formula; symmetry; system; method; remark; result
vapor-phase ligand metathesis of AlF₃ with TiCl₄ giving AlClF₂ and TiCl₃F; -; -; ωB97X-D3(BJ); -; "ΔS_rxn at 298 K and 1 bar 22.3 J/(mol K); zero-point energy difference (products minus reactants) -0.1 kJ mol⁻¹"
Mo(HN(CH3)2)N adsorbed on Mo/N-terminated β-Mo2N(001); -; -; rev-vdW-DF2; the program warned about an electronic state; "net Bader charge of the adsorbate -0.30 e; work-function difference between the surface with and without the adsorbate, one adsorbate per 1.08 nm² -1.16 eV; highest unscaled harmonic adsorbate frequency ω_max 3329 cm⁻¹"
TiSi₂; Fddd; off-center S_Ti, a < b < c; RPBE + defect scattering theory; not checked against measurements; direction-averaged residual resistivity per atomic percent in the dilute limit 24.0 μΩ cm per at.%
beta-Ga₂O₃; C2/m; pair made of an oxygen interstitial and an oxygen interstitial, charge +2, at a 3-fold site of O, C1 symmetry, local vibrational mode: the highest of 2, shared by the defect's O and O; PBEsol at r²SCAN's lattice; its lab check passed, but had no case like this; ω_harm 962 cm⁻¹
wurtzite ZnO with Mg on 33.3% of the cation sites; -; stress-free, one quasi-random Zn32Mg16O48 cell, single domain; r²SCAN+rVV10; not checked against measurements; "stiffness matrix element C11 208 GPa; stiffness matrix element C12 124 GPa; stiffness matrix element C13 110 GPa; stiffness matrix element C33 197 GPa; stiffness matrix element C44 43 GPa"
InGaZnO₄; P2/m; pair made of a fluorine interstitial defect and a fluorine interstitial defect, Ga and Zn ordered in rows, charge -1, spin 1/2, about Cs symmetry, nucleus: In with 6 O at 2.14 to 2.24 Å, 3.12 Å from the atom with the most spin; DD-PBE0 on HSE06 geometries; "this charge is never the stable one; the sign means little, as η is near 1"; ¹¹⁵In nuclear quadrupole coupling constant 170 MHz
rutile cell of 16 TiO₂ formula units with 1 Ti replaced with La and 1 H inserted interstitially; -; most stable configuration found, cell and ions fully relaxed, P1 symmetry, ideal rutile axes (a ≤ b); PBEsol on r²SCAN+rVV10 geometries; "this method missed its lab check; the rutile cell is partly reconstructed; the rutile cell can't hold a distortion that may lower it"; "a-axis high-frequency permittivity ε_∞ 6.82; optical dielectric constant along the b axis 6.81; c-axis electronic dielectric constant 7.93"
α-cristobalite SiO₂(101) surface with 4.9 single silanol groups per nm²; -; "band of the skeletal bend at CH bonded to two C and Hf (the lower in wavenumber of 2 such; 2 modes per cell) at the reacting site before the step O-Hf(C5H5)(NMe2)2* → O-HfH(C5H5)(NMe2)* + MeN=CH2 (earlier: HfCp(NMe2)3 binds at O-H and loses NMe2 as HNMe2), lateral cell size 1.6 nm²"; rev-vdW-DF2; not checked against measurements; IR intensity per cell with the field normal to the surface 0.3 km/mol